Computed values

At the OFR2 level, ZrAuIn (No. 194) shows a calculated band gap of 0.00 eV.